{"compound": "elementary step MoO2(NH)Br* → MoO2NBr* + H* on β-Mo2N(001) (Mo/N termination)", "method": "optB88-vdW//rev-vdW-DF2", "remark": "this method puts whole depositions too far uphill; the program warned about an electronic state", "reaction energy (each species adsorbed separately) [eV]": 0.33}